Computed values

With r²SCAN, we obtain for Gd₂W₂O₉ (space group P2₁/c) an rms vibrational amplitude of gadolinium along a single axis at T = 0 K of 0.032 Å, an rms vibrational amplitude of tungsten along a single axis at T = 0 K of 0.027 Å and an rms vibrational amplitude of oxygen along a single axis at T = 0 K of 0.055 Å.

With r²SCAN, we obtain for Na₂ZrSe₃ (space group C2/m) an rms vibrational amplitude of sodium along a single axis at T = 0 K of 0.074 Å, an rms vibrational amplitude of zirconium along a single axis at T = 0 K of 0.043 Å and an rms vibrational amplitude of selenium along a single axis at T = 0 K of 0.044 Å.

Calculations on vlodavetsite (Ca₂Al(SO₄)₂ClF₂·4H₂O) with r²SCAN yield an rms vibrational amplitude of fluorine along a single axis at T = 0 K of 0.067 Å.

With r²SCAN+rVV10, we obtain for CrSnSe3 (space group P21/m) an rms vibrational amplitude of chromium along a single axis at T = 0 K of 0.043 Å, an rms vibrational amplitude of tin along a single axis at T = 0 K of 0.041 Å and an rms vibrational amplitude of selenium along a single axis at T = 0 K of 0.043 Å.

With r²SCAN, we obtain for SrZn2Ti2O7 (space group Imm2) an rms vibrational amplitude of strontium along a single axis at T = 0 K of 0.040 Å, an rms vibrational amplitude of zinc along a single axis at T = 0 K of 0.044 Å, an rms vibrational amplitude of titanium along a single axis at T = 0 K of 0.039 Å and an rms vibrational amplitude of oxygen along a single axis at T = 0 K of 0.058 Å.

Calculations on Ca₂GeO₄ (space group P2₁/c) with r²SCAN yield an rms vibrational amplitude of calcium along a single axis at T = 0 K of 0.049 Å, an rms vibrational amplitude of germanium along a single axis at T = 0 K of 0.036 Å and an rms vibrational amplitude of oxygen along a single axis at T = 0 K of 0.061 Å.

With r²SCAN, we obtain for CaMg5Se6 (space group C2/m) an rms vibrational amplitude of calcium along a single axis at T = 0 K of 0.051 Å, an rms vibrational amplitude of magnesium along a single axis at T = 0 K of 0.063 Å and an rms vibrational amplitude of selenium along a single axis at T = 0 K of 0.043 Å.

Calculations on antifluorite Li₂Se with r²SCAN yield an rms vibrational amplitude of lithium along a single axis at T = 0 K of 0.091 Å and an rms vibrational amplitude of selenium along a single axis at T = 0 K of 0.044 Å.

With r²SCAN, we obtain for Tb₂Ru₂O₇ (space group Fd3̄m) an rms vibrational amplitude of terbium along a single axis at T = 0 K of 0.033 Å, an rms vibrational amplitude of ruthenium along a single axis at T = 0 K of 0.029 Å and an rms vibrational amplitude of oxygen along a single axis at T = 0 K of 0.053 Å.

With r²SCAN, we obtain for Ba₄GeP (space group P4/mmm) an rms vibrational amplitude of barium along a single axis at T = 0 K of 0.046 Å, an rms vibrational amplitude of germanium along a single axis at T = 0 K of 0.050 Å and an rms vibrational amplitude of phosphorus along a single axis at T = 0 K of 0.060 Å.

Calculations on YbCdPb (space group P-62m) with r²SCAN yield an rms vibrational amplitude of ytterbium along a single axis at T = 0 K of 0.041 Å, an rms vibrational amplitude of cadmium along a single axis at T = 0 K of 0.047 Å and an rms vibrational amplitude of lead along a single axis at T = 0 K of 0.037 Å.

Calculations on V₃B₄ (space group Immm) with r²SCAN yield an rms vibrational amplitude of vanadium along a single axis at T = 0 K of 0.034 Å and an rms vibrational amplitude of boron along a single axis at T = 0 K of 0.051 Å.

With r²SCAN, we obtain for B-type Y₂O₃ an rms vibrational amplitude of yttrium along a single axis at T = 0 K of 0.035 Å and an rms vibrational amplitude of oxygen along a single axis at T = 0 K of 0.057 Å.

Calculations on Mn2GaCr3S8 (space group R-3m) with r²SCAN yield an rms vibrational amplitude of manganese along a single axis at T = 0 K of 0.046 Å, an rms vibrational amplitude of gallium along a single axis at T = 0 K of 0.044 Å, an rms vibrational amplitude of chromium along a single axis at T = 0 K of 0.041 Å and an rms vibrational amplitude of sulfur along a single axis at T = 0 K of 0.048 Å.

With r²SCAN, we obtain for epsilon-Ti₂N (space group P4₂/mnm) an rms vibrational amplitude of titanium along a single axis at T = 0 K of 0.038 Å and an rms vibrational amplitude of nitrogen along a single axis at T = 0 K of 0.049 Å.

With r²SCAN, we obtain for BaZn3Sn4O12 (space group Im-3) an rms vibrational amplitude of barium along a single axis at T = 0 K of 0.031 Å, an rms vibrational amplitude of zinc along a single axis at T = 0 K of 0.047 Å, an rms vibrational amplitude of tin along a single axis at T = 0 K of 0.029 Å and an rms vibrational amplitude of oxygen along a single axis at T = 0 K of 0.055 Å.

With r²SCAN, we obtain for Cs₃AlGe₂O₇ (space group C2/c) an rms vibrational amplitude of cesium along a single axis at T = 0 K of 0.048 Å, an rms vibrational amplitude of aluminum along a single axis at T = 0 K of 0.047 Å, an rms vibrational amplitude of germanium along a single axis at T = 0 K of 0.039 Å and an rms vibrational amplitude of oxygen along a single axis at T = 0 K of 0.065 Å.

Calculations on Na₃AsS₃ (space group P2₁3) with r²SCAN yield an rms vibrational amplitude of sodium along a single axis at T = 0 K of 0.077 Å, an rms vibrational amplitude of arsenic along a single axis at T = 0 K of 0.048 Å and an rms vibrational amplitude of sulfur along a single axis at T = 0 K of 0.061 Å.

With r²SCAN, we obtain for TiRuRhAl (space group F4̄3m) an rms vibrational amplitude of titanium along a single axis at T = 0 K of 0.038 Å, an rms vibrational amplitude of ruthenium along a single axis at T = 0 K of 0.030 Å, an rms vibrational amplitude of rhodium along a single axis at T = 0 K of 0.031 Å and an rms vibrational amplitude of aluminum along a single axis at T = 0 K of 0.046 Å.

Calculations on Sc3N2 (space group P-3m1) with r²SCAN yield an rms vibrational amplitude of scandium along a single axis at T = 0 K of 0.040 Å and an rms vibrational amplitude of nitrogen along a single axis at T = 0 K of 0.053 Å.

With r²SCAN, we obtain for SrGe₄O₉ (space group P321) an rms vibrational amplitude of strontium along a single axis at T = 0 K of 0.049 Å, an rms vibrational amplitude of germanium along a single axis at T = 0 K of 0.036 Å and an rms vibrational amplitude of oxygen along a single axis at T = 0 K of 0.057 Å.

With r²SCAN+U, we obtain for CrSnMoO₆ (space group P4₂nm) an rms vibrational amplitude of chromium along a single axis at T = 0 K of 0.035 Å, an rms vibrational amplitude of tin along a single axis at T = 0 K of 0.029 Å, an rms vibrational amplitude of molybdenum along a single axis at T = 0 K of 0.030 Å and an rms vibrational amplitude of oxygen along a single axis at T = 0 K of 0.052 Å.

Calculations on BaAg2 (space group P6/mmm) with r²SCAN yield an rms vibrational amplitude of barium along a single axis at T = 0 K of 0.044 Å and an rms vibrational amplitude of silver along a single axis at T = 0 K of 0.048 Å.

With r²SCAN, we obtain for Li2BaSiO4 (space group P63cm) an rms vibrational amplitude of lithium along a single axis at T = 0 K of 0.080 Å, an rms vibrational amplitude of barium along a single axis at T = 0 K of 0.041 Å, an rms vibrational amplitude of silicon along a single axis at T = 0 K of 0.042 Å and an rms vibrational amplitude of oxygen along a single axis at T = 0 K of 0.061 Å.